PbSe, sheet by PBE => IP 4.34 eV
GaAl2B2N5 (R3m) by LDA => electron effective mass m* 0.40 m_0
CuInW2O8 (copper indium tungsten oxide) (P2) by PBE+U (remark: doubtful) => direction-averaged hole mass m_h (harmonic mean) 3.479 m_0
KScPb2O6 (Amm2) by SevenNet-l3i5 (machine-learned potential) (remark: without LO-TO splitting) => ω_max(Γ) 589 1/cm
sodium ferrite (NaFeO2) (P4_12_12) by r2SCAN => maximum spin magnetic moment on a single atom 3.870 μB; vs measured: NaFeO2 (β, Pna21): ordered moment = 4.2 μB (for Fe, 290 K)
Hf2TeSeS2, sheet, +1.5% biaxial strain in its plane by PBEsol => IP 5.57 eV
TaOTe (Pmn2_1), at 2.5 GPa by PBEsol => N(E) within ~0.2 eV of E_F 0.590 states/eV per atom
nitratine (nitrate of soda) by PBEsol => lowest optical-branch frequency at the BZ center (negative for an imaginary mode) 68.88 1/cm, ε_∞ (isotropic average) 2.281, mean long-wavelength refractive index 1.510, birefringence n_∥ − n_⊥ relative to the optic axis -0.231; vs measured: refractive index = 1.5 (nitratine, at 589 nm, mean refractive index), size of the birefringence = 0.251 (nitratite, at 589 nm, uniaxial negative)
Hg2PCl (P3m1) by HSE06 => calculated bandgap 0.00 eV
TiHfCN (R3m) by PBEsol => formation energy -1.48 eV atom⁻¹
NaO3F (P2_13) by revPBE (remark: doubtful: it includes the strain energy of another functional's geometry) => formation energy -0.26 eV atom⁻¹
platinic oxide (PtO2), sheet, +1.6% biaxial strain in its plane by PW91 => E_strained − E_unstrained 7.592 meV atom⁻¹, avg. in-plane σ_2D (tension > 0) 2.566 N/m